Relaxed structures from a DFT study of Ta on Si's site at the Si core of the 30° Shockley partial in SiC (F-43m)

They can include metastable forms and reference structures, such as a clean host or a free molecule. Learned potentials proposed many of the starting structures, and made any amorphous part.

The defect in the dipole's cell (C288Si287Ta, charge +1), relaxed in r2SCAN:
576
Lattice="16.4965 -15.1155 0.7512 15.6266 15.1155 -0.6638 0 0 12.3218" pbc="T T T"
C 9.608 7.226 -0.278
Si 20.34 5.347 -0.166
C 20.322 7.225 -0.171
Si 11.409 7.839 -0.192
Si 22.091 7.861 -0.226
C 11.429 9.74 -0.172
C 16.853 2.196 -0.057
Si 13.272 2.822 -0.094
Si 18.615 2.83 -0.081
C 13.224 4.708 -0.145
C 18.572 4.713 -0.124
Si 15.005 5.334 -0.123
C 14.988 7.222 -0.133
Si 16.769 7.848 -0.128
C 16.774 9.736 -0.102
Si 13.229 10.366 -0.107
Si 18.552 10.361 -0.121
C 18.573 12.246 -0.069
Si 11.667 0.299 0.039
C 13.28 12.264 -0.031
Si 15.085 12.899 -0.015
C 9.974 -0.363 0.114
Si 9.988 -2.252 0.229
Si 20.611 -2.189 0.165
C 24.17 -2.807 0.276
Si 8.252 -4.814 0.368
Si 24.276 -4.724 0.368
C 8.273 -2.994 0.361
C 6.463 -5.391 0.455
Si 4.71 -2.234 0.549
Ta 26.1 -2.152 0.659
C 4.738 -0.338 0.66
Si 3.053 0.319 0.746
C 31.69 -0.32 0.849
Si 29.943 0.327 0.905
C 3.238 2.21 0.915
C 26.343 -0.172 1.008
Si 5.06 2.819 0.975
Si 26.527 2.906 1.147
C 5.098 4.713 1.057
C 26.546 4.771 1.174
Si 6.904 5.314 1.188
Si 8.707 7.862 1.235
C 7.369 -0.502 1.26
C 8.785 2.145 1.316
C 24.748 2.367 1.262
C 10.525 4.7 1.325
Si 22.993 5.393 1.289
C 22.983 7.257 1.297
Si 10.566 2.807 1.382
Si 21.268 2.848 1.401
C 15.904 4.709 1.425
C 21.236 4.729 1.366
Si 12.316 5.328 1.379
Si 17.678 5.338 1.416
C 12.307 7.221 1.363
C 17.659 7.222 1.407
Si 14.096 7.847 1.405
Si 19.434 7.85 1.38
C 14.109 9.741 1.433
C 19.432 9.73 1.401
Si 15.899 10.368 1.449
C 23.087 -0.305 1.489
Si 19.594 0.321 1.548
C 14.18 2.194 1.47
C 19.515 2.204 1.464
Si 15.95 2.824 1.471
C 15.941 12.259 1.514
Si 17.729 12.895 1.5
C 12.524 -0.325 1.617
C 17.842 -0.318 1.58
Si 9.002 0.268 1.57
Si 14.278 0.308 1.58
Si 24.709 0.567 1.623
C 14.404 -12.896 1.699
Si 16.191 -12.268 1.675
C 16.232 -10.38 1.733
Si 18.018 -9.755 1.743
Si 16.215 -4.719 1.737
C 16.168 -2.834 1.685
Si 12.607 -2.21 1.705
Si 17.934 -2.203 1.68
Si 12.692 -9.73 1.783
C 12.69 -7.853 1.799
C 18.029 -7.865 1.764
Si 14.464 -7.229 1.766
Si 19.815 -7.242 1.798
C 14.443 -5.346 1.752
C 19.803 -5.35 1.777
Si 10.886 -4.733 1.817
Si 21.584 -4.72 1.825
C 10.854 -2.852 1.78
C 21.528 -2.828 1.76
Si 7.36 -2.303 1.842
Si 23.282 -2.155 1.775
C 23.413 -7.888 1.914
Si 9.135 -7.244 1.899
C 9.124 -5.378 1.911
C 25.217 -5.327 1.952
Si 5.577 -4.763 2.01
C 5.591 -2.892 2.039
Si 27.036 -4.762 2.115
Si 5.8 0.273 2.115
C 27.136 -2.858 2.267
Si 28.937 -2.206 2.287
C 2.195 -0.326 2.28
Si 0.452 0.318 2.332
C 29.039 -0.313 2.427
C 5.99 2.154 2.505
Si 27.325 0.374 2.554
C 27.388 2.252 2.666
Si 25.661 5.393 2.737
Si 7.817 2.742 2.78
Si 23.885 2.963 2.835
C 7.813 4.663 2.764
C 23.876 4.808 2.82
Si 9.607 5.316 2.838
C 9.609 7.228 2.803
C 22.163 2.227 2.943
C 13.22 4.705 2.936
Si 20.342 5.35 2.914
C 14.989 7.222 2.947
C 20.324 7.23 2.909
Si 11.408 7.842 2.892
Si 22.094 7.869 2.854
C 11.427 9.741 2.917
Si 22.214 0.339 3.045
C 11.482 2.183 2.964
C 16.856 2.197 3.022
Si 13.266 2.816 2.988
Si 18.617 2.832 2.998
C 18.574 4.715 2.955
Si 15.003 5.333 2.958
Si 16.771 7.85 2.953
C 16.78 9.739 2.978
Si 13.227 10.367 2.978
Si 18.562 10.366 2.959
C 18.605 12.258 3.01
C 15.19 -0.321 3.125
C 20.483 -0.31 3.116
Si 11.584 0.301 3.131
Si 16.941 0.312 3.106
C 13.285 12.262 3.063
Si 15.079 12.898 3.074
C 17.062 -12.902 3.205
Si 18.86 -12.274 3.215
C 13.508 -2.84 3.244
C 18.845 -2.833 3.246
Si 15.267 -2.206 3.213
C 9.79 -0.343 3.215
Si 13.541 -12.249 3.262
C 13.571 -10.367 3.308
C 18.906 -10.383 3.284
Si 20.702 -9.764 3.338
Si 15.35 -9.743 3.283
C 15.354 -7.858 3.303
Si 17.134 -7.233 3.301
C 11.784 -5.356 3.342
C 17.117 -5.346 3.286
Si 13.55 -4.722 3.293
Si 18.895 -4.72 3.301
Si 9.943 -2.219 3.313
Si 20.612 -2.193 3.263
C 10.031 -7.862 3.413
C 20.721 -7.865 3.352
Si 11.802 -7.231 3.352
Si 22.515 -7.242 3.427
C 22.521 -5.327 3.39
C 24.341 -2.742 3.387
C 6.456 -5.373 3.536
Si 8.217 -4.734 3.454
Si 24.317 -4.68 3.459
C 8.179 -2.817 3.453
Si 4.772 -2.243 3.625
C 4.951 -0.349 3.716
Si 26.191 -2.173 3.767
Si 3.152 0.304 3.809
C 31.664 -0.322 3.936
Si 29.922 0.326 4
Si 24.774 0.536 3.978
C 3.263 2.199 3.989
Si 5.075 2.809 4.048
C 26.424 -0.308 4.062
C 5.105 4.709 4.13
Si 26.539 2.918 4.237
C 24.783 2.349 4.348
C 26.55 4.78 4.259
Si 6.906 5.316 4.264
Si 8.707 7.869 4.316
C 8.751 2.126 4.415
C 10.518 4.691 4.408
C 21.233 4.731 4.447
Si 22.99 5.396 4.379
C 12.305 7.217 4.443
C 22.981 7.26 4.378
C 14.182 2.193 4.547
C 19.511 2.206 4.544
Si 10.552 2.793 4.469
Si 15.952 2.824 4.55
Si 21.264 2.85 4.486
C 15.904 4.709 4.505
Si 12.312 5.323 4.46
Si 17.678 5.338 4.495
C 17.658 7.221 4.488
Si 14.096 7.845 4.485
Si 19.433 7.848 4.461
C 14.11 9.738 4.513
C 19.43 9.727 4.485
Si 15.9 10.367 4.529
C 23.196 -0.27 4.595
Si 14.281 0.308 4.641
Si 19.583 0.322 4.638
C 15.946 12.258 4.591
Si 17.732 12.895 4.572
C 12.531 -0.328 4.664
C 17.834 -0.318 4.664
C 14.4 -12.897 4.782
Si 16.187 -12.266 4.758
C 16.231 -10.378 4.814
Si 18.018 -9.75 4.824
C 18.032 -7.86 4.845
Si 14.465 -7.228 4.849
C 14.444 -5.345 4.835
Si 16.216 -4.719 4.819
C 10.854 -2.858 4.835
C 16.166 -2.834 4.769
C 21.573 -2.808 4.833
Si 12.607 -2.213 4.771
Si 17.931 -2.202 4.763
Si 8.928 0.26 4.821
Si 12.695 -9.727 4.866
C 12.691 -7.851 4.883
Si 19.819 -7.235 4.879
C 19.813 -5.341 4.857
Si 10.887 -4.736 4.884
Si 21.601 -4.705 4.904
Si 23.359 -2.137 4.86
C 23.416 -7.886 4.993
Si 9.134 -7.246 4.961
C 9.125 -5.382 4.956
C 25.22 -5.328 5.036
Si 5.574 -4.768 5.103
Si 7.338 -2.297 5.104
Si 27.026 -4.733 5.198
C 5.579 -2.901 5.152
C 27.069 -2.836 5.295
C 2.207 -0.324 5.325
Si 28.89 -2.207 5.36
Si 0.459 0.317 5.389
Si 5.723 0.291 5.369
C 29.011 -0.313 5.525
Si 27.259 0.344 5.622
C 5.957 2.178 5.604
C 7.341 -0.49 5.682
C 27.38 2.234 5.742
C 7.808 4.672 5.846
Si 25.654 5.395 5.818
Si 7.798 2.757 5.87
Si 23.893 2.913 5.901
C 23.879 4.781 5.895
Si 9.605 5.318 5.919
C 9.608 7.228 5.883
Si 22.091 7.861 5.936
C 11.499 2.184 6.042
C 22.16 2.227 6.017
C 13.224 4.707 6.015
C 18.572 4.714 6.036
Si 15.005 5.334 6.037
Si 20.339 5.348 5.995
C 14.989 7.221 6.028
C 20.322 7.225 5.99
Si 11.407 7.846 5.969
Si 16.77 7.848 6.033
C 11.427 9.744 5.989
Si 18.553 10.361 6.04
Si 22.252 0.348 6.103
C 16.852 2.196 6.104
Si 13.272 2.821 6.066
Si 18.614 2.831 6.08
C 16.775 9.734 6.059
Si 13.225 10.367 6.054
C 18.575 12.246 6.093
C 13.274 12.26 6.129
Si 15.077 12.898 6.147
C 15.172 -0.32 6.207
C 20.5 -0.303 6.178
Si 11.667 0.299 6.199
Si 16.931 0.311 6.188
C 17.066 -12.903 6.279
Si 13.532 -12.26 6.344
Si 18.864 -12.275 6.289
C 13.497 -2.836 6.325
C 18.854 -2.83 6.321
Si 15.259 -2.205 6.294
Si 20.626 -2.187 6.331
C 9.974 -0.364 6.275
C 13.568 -10.374 6.389
C 18.908 -10.384 6.359
Si 20.704 -9.768 6.414
Si 15.348 -9.747 6.365
C 15.355 -7.86 6.383
C 20.721 -7.868 6.431
Si 11.796 -7.228 6.433
Si 17.135 -7.234 6.382
C 11.775 -5.35 6.423
C 17.12 -5.346 6.366
Si 13.544 -4.719 6.374
Si 18.899 -4.718 6.379
Si 9.988 -2.253 6.389
C 10.022 -7.85 6.495
Si 22.514 -7.244 6.506
C 22.519 -5.333 6.472
Si 8.253 -4.815 6.529
Si 24.312 -4.684 6.54
C 8.274 -2.995 6.522
C 24.321 -2.759 6.481
C 6.463 -5.391 6.616
Si 4.711 -2.234 6.711
Si 26.148 -2.173 6.814
C 4.739 -0.338 6.821
Si 3.053 0.319 6.907
C 31.687 -0.321 7.009
C 26.306 -0.288 7.125
Si 29.936 0.32 7.064
C 3.239 2.211 7.077
Si 5.06 2.82 7.136
C 5.098 4.713 7.218
Si 26.523 2.899 7.305
C 26.544 4.767 7.335
Si 6.904 5.316 7.348
C 7.369 -0.503 7.421
C 24.752 2.347 7.422
Si 8.707 7.867 7.396
C 8.785 2.144 7.476
Si 10.566 2.806 7.542
C 10.526 4.699 7.485
C 21.235 4.729 7.527
Si 12.316 5.327 7.538
Si 22.992 5.391 7.451
C 12.308 7.218 7.52
C 22.982 7.256 7.459
Si 19.433 7.85 7.541
C 23.087 -0.308 7.648
C 14.18 2.193 7.631
C 19.514 2.205 7.624
Si 15.95 2.824 7.632
Si 21.268 2.848 7.562
C 15.904 4.709 7.586
Si 17.677 5.338 7.577
C 17.659 7.222 7.569
Si 14.096 7.846 7.564
C 14.11 9.739 7.592
C 19.432 9.73 7.562
Si 15.898 10.366 7.609
C 17.84 -0.318 7.739
Si 9.001 0.268 7.73
Si 14.277 0.308 7.741
Si 19.593 0.321 7.706
C 15.941 12.258 7.671
Si 17.729 12.894 7.659
Si 16.189 -12.27 7.836
C 16.166 -2.835 7.844
Si 17.932 -2.203 7.836
C 12.523 -0.326 7.778
Si 24.726 0.53 7.755
C 14.404 -12.901 7.86
C 16.231 -10.381 7.894
Si 18.018 -9.755 7.904
Si 12.69 -9.734 7.944
C 18.03 -7.864 7.925
Si 14.463 -7.23 7.927
C 14.443 -5.347 7.912
C 19.807 -5.347 7.937
Si 16.215 -4.72 7.896
C 10.854 -2.853 7.941
C 21.55 -2.823 7.913
Si 12.607 -2.21 7.865
Si 23.323 -2.157 7.927
C 12.689 -7.855 7.96
Si 19.817 -7.24 7.958
Si 10.886 -4.733 7.978
Si 21.591 -4.714 7.981
Si 7.36 -2.304 8.003
C 23.414 -7.887 8.076
Si 9.134 -7.244 8.061
C 9.123 -5.378 8.072
C 25.219 -5.333 8.117
Si 5.577 -4.763 8.171
C 5.592 -2.892 8.2
Si 27.026 -4.737 8.265
C 27.068 -2.839 8.341
Si 5.801 0.273 8.277
Si 28.891 -2.216 8.425
C 2.194 -0.326 8.44
Si 0.45 0.317 8.49
C 29.032 -0.322 8.583
Si 27.3 0.325 8.672
C 5.99 2.153 8.666
C 27.378 2.223 8.815
Si 7.817 2.741 8.94
C 7.813 4.662 8.924
Si 25.659 5.39 8.896
Si 23.887 2.95 8.989
C 23.876 4.8 8.979
Si 9.606 5.313 8.998
C 9.608 7.223 8.963
Si 11.407 7.837 9.044
Si 22.094 7.869 9.015
C 11.482 2.183 9.125
C 22.161 2.224 9.102
Si 13.266 2.816 9.149
C 13.22 4.704 9.097
C 18.574 4.715 9.116
Si 15.003 5.333 9.118
Si 20.341 5.35 9.075
C 14.989 7.222 9.108
C 20.324 7.23 9.07
Si 16.771 7.849 9.113
C 11.427 9.733 9.061
C 16.78 9.739 9.139
Si 13.224 10.364 9.133
Si 18.562 10.366 9.12
Si 22.212 0.334 9.195
C 16.855 2.197 9.183
Si 18.616 2.831 9.159
C 13.274 12.26 9.204
C 18.604 12.258 9.171
Si 15.074 12.897 9.224
C 15.189 -0.321 9.286
C 20.478 -0.311 9.273
Si 11.583 0.301 9.292
Si 16.941 0.311 9.266
C 17.062 -12.904 9.365
Si 13.531 -12.262 9.418
Si 18.859 -12.275 9.375
C 18.905 -10.384 9.445
Si 15.346 -9.748 9.443
C 17.114 -5.349 9.445
C 13.508 -2.841 9.404
C 18.839 -2.835 9.399
Si 15.267 -2.206 9.373
Si 20.604 -2.196 9.406
C 9.79 -0.343 9.376
C 13.566 -10.375 9.468
Si 20.701 -9.765 9.498
C 15.352 -7.862 9.463
C 20.719 -7.867 9.513
Si 11.8 -7.233 9.512
Si 17.132 -7.236 9.461
C 11.784 -5.357 9.503
Si 13.549 -4.723 9.454
Si 18.892 -4.722 9.458
Si 9.943 -2.219 9.475
C 10.03 -7.864 9.573
Si 22.512 -7.245 9.587
C 22.516 -5.332 9.552
Si 8.217 -4.734 9.616
Si 24.31 -4.685 9.614
C 8.179 -2.817 9.614
C 24.319 -2.753 9.556
C 6.455 -5.373 9.697
Si 4.772 -2.243 9.786
Si 26.165 -2.19 9.858
C 4.949 -0.349 9.877
Si 3.151 0.303 9.969
C 31.662 -0.323 10.093
Si 29.921 0.324 10.146
Si 24.766 0.526 10.12
C 3.262 2.197 10.15
C 26.415 -0.325 10.228
Si 5.074 2.807 10.208
C 5.103 4.706 10.291
Si 26.534 2.91 10.384
C 26.549 4.774 10.415
Si 6.905 5.311 10.424
C 24.78 2.339 10.508
Si 22.99 5.394 10.536
C 22.981 7.258 10.538
Si 8.705 7.858 10.474
C 8.751 2.126 10.576
Si 10.552 2.792 10.63
Si 21.264 2.849 10.644
C 10.518 4.69 10.569
C 21.233 4.729 10.607
Si 12.312 5.322 10.62
C 12.304 7.217 10.602
C 17.658 7.221 10.649
Si 14.095 7.845 10.645
Si 19.433 7.848 10.622
C 19.429 9.727 10.646
C 14.182 2.193 10.708
C 19.511 2.204 10.705
Si 15.952 2.824 10.711
C 15.904 4.709 10.666
Si 17.678 5.338 10.657
C 14.109 9.739 10.672
Si 15.899 10.367 10.688
C 15.942 12.259 10.746
Si 17.731 12.895 10.731
C 12.531 -0.328 10.825
C 17.834 -0.319 10.825
C 23.185 -0.277 10.751
Si 14.281 0.308 10.802
Si 19.583 0.32 10.796
C 14.398 -12.9 10.939
Si 16.185 -12.268 10.916
C 16.165 -2.835 10.928
Si 12.607 -2.213 10.932
Si 17.929 -2.204 10.92
C 16.228 -10.38 10.975
Si 18.015 -9.753 10.984
Si 12.693 -9.73 11.025
C 12.69 -7.853 11.043
C 18.027 -7.863 11.005
Si 14.463 -7.229 11.009
Si 19.814 -7.241 11.039
C 14.442 -5.347 10.996
C 19.803 -5.347 11.017
Si 10.887 -4.737 11.044
Si 16.214 -4.72 10.979
C 10.854 -2.858 10.996
C 21.532 -2.817 10.978
Si 23.295 -2.149 10.985
Si 8.928 0.26 10.983
Si 9.134 -7.247 11.121
C 9.124 -5.382 11.117
Si 21.584 -4.714 11.057
C 23.413 -7.892 11.154
C 25.214 -5.339 11.196
Si 5.574 -4.768 11.264
Si 27.031 -4.776 11.341
C 5.578 -2.901 11.313
Si 7.338 -2.296 11.264
C 27.11 -2.879 11.373
Si 28.922 -2.204 11.508
C 2.206 -0.324 11.485
Si 0.458 0.317 11.547
Si 5.722 0.29 11.529
C 29.021 -0.312 11.682
C 7.341 -0.49 11.844
Si 27.286 0.367 11.752
C 5.957 2.177 11.765
C 27.383 2.246 11.895
Si 7.798 2.756 12.031
C 7.807 4.67 12.007
Si 25.655 5.393 11.976
Si 23.89 2.915 12.056
C 23.879 4.782 12.053
Si 9.605 5.315 12.08
C 11.499 2.184 12.203
C 22.159 2.226 12.177
C 20.5 -0.306 12.34
Si 16.932 0.311 12.349
Si 22.249 0.348 12.259
C 17.064 -12.904 12.439
Si 18.862 -12.277 12.45
C 15.173 -0.32 12.369
Si 13.537 -12.255 12.501
C 13.568 -10.371 12.549
C 18.905 -10.387 12.519
Si 15.348 -9.746 12.525
C 15.354 -7.86 12.544
Si 17.133 -7.235 12.542
C 17.117 -5.348 12.527
Si 13.544 -4.719 12.535
Si 18.894 -4.721 12.54
C 13.498 -2.836 12.486
C 18.845 -2.833 12.482
Si 15.26 -2.205 12.455
Si 20.701 -9.773 12.575
C 20.714 -7.877 12.592
Si 11.796 -7.228 12.593
C 22.495 -5.355 12.632
C 11.775 -5.35 12.584
C 10.022 -7.851 12.654
Si 22.504 -7.259 12.666
